Simulation summary

Formula  Symmetry  Case  Theory  Mean distance to the nearest neighbour [Å]  Distance between the film's outermost nuclei [Å]  Shortest distance between two atoms [Å]
(100)-oriented InCl surface  Cmcm, No. 63  6.4 Å thick layer  DFT-r2SCAN  2.744  4.172  2.589